* Ga$_4$C in P$\bar{4}$3m: DFT-PBEsol calculated band gap 0.0 eV
* Hg$_2$SeTe in P3m1: DFT-PBEsol calculated band gap 0.0 eV
* ScGe$_2$SbTe$_5$ in P3m1: r2SCAN0 calculated band gap 1.2 eV
* PbZnSeTe in Pmm2, cell parameters taken from CdZnSeTe: r2SCAN+D3(BJ) calculated band gap 0.0 eV
* Pb$_3$F$_5$I in Cmc2$_1$, sheared by +2.4% between the [010] and [100] axes: SCAN calculated band gap 3.3 eV
* In$_3$Al$_2$As$_3$P$_2$ in R3m: DFT-PBE calculated band gap 0.3 eV
* TaVCSi in R3m: LDA (VWN) calculated band gap 0.0 eV
* HfZrN$_2$ in P$\bar{6}$m2, +1.6% [1$\bar{1}$00] uniaxial strain: DFT (r2SCAN) calculated band gap 0.0 eV